DFT results

Within DFT (PBE), AlBN2 in R3m (-1% biaxial strain parallel to (11-20)) is found to have an energy relative to the unstrained structure of 3.187 meV/atom and an average in-plane stress (tensile positive) of -5.567 GPa. Within revPBE+D3(BJ), BaAlSiH in P3m1 (-0.8% strain applied along the [0001] axis) is found to have an energy relative to the unstrained structure of 0.256 meV/atom and a uniaxial tensile stress (negative in compression) of -0.449 GPa.